compound & symmetry & functional & result \\
\hline
Ni3Sb2Se2 & C2/m & DFT-r2SCAN & number of 4p electrons per selenium atom in filled states 4.5; mean energy of the filled selenium 4p states measured from the Fermi level -3.97 eV \\
SnTi2Hf3 & Cmmm & DFT-r2SCAN & number of 5d electrons per hafnium atom in filled states 3.1; mean energy of the filled hafnium 5d states measured from the Fermi level -1.63 eV; number of 3d electrons per titanium atom in filled states 2.8; mean energy of the filled titanium 3d states measured from the Fermi level -1.18 eV; number of 5s electrons per tin atom in filled states 1.3; mean energy of the filled tin 5s states measured from the Fermi level -8.26 eV \\